(101) surface of α-cristobalite SiO2 with a single-silanol density of 4.9 nm⁻², Cr atom (in C5CrO5; bonded to 5 C, and to O of the surface) of the adsorbed product of the step Cr(CO)6 → Cr(CO)5* + CO, surface concentration Γ = 0.61 nm⁻² by PBEsol ΔSCF on r²SCAN+rVV10 geometries (remark: its lab check passed, but had no case like this; its calibration, in a metal, may not carry over; the product may have lower forms; less sure for a transition metal in a compound) → core-level Cr 2p3/2 binding energy (from the vacuum level of the adsorbate-free surface, calibrated to one measured line) 580.55 eV